DFT results

RPBE ΔSCF on r2SCAN+rVV10 geometries run on clean Ru(0001), surface Ru atom (bonded to 9 Ru, and to S of the adsorbate; 0.2 Å above the adsorbate-free surface's top heavy atom) beside reacted SF6 (split into F3S (on Ru) and 3 × F (on Ru)), coverage 0.99 per nm² (remark: its lab check passed, but had no case like this; other products may be lower) finished: Ru 3d5/2 binding energy (referenced to the Fermi level, calibrated to one measured line) = 280.00 eV, Ru 3d5/2 binding energy shift relative to the substrate peak = 0.01 eV